Calculated properties

Q: What does a collision-limit estimate on r2SCAN-D4//PBE0-D3(BJ) with Lindemann falloff give for the gas-phase reaction Sc(Me-amd)3 → Sc(CH3NC(CH3)NCH2)(Me-amd)2 + H (Me-amd: N,N'-dimethylacetamidinate) (remark: not checked against measurements)?
A: The log10 of the upper-bound rate coefficient in s⁻¹ (300 °C, 100 Pa N$_2$ buffer gas) is -13.5.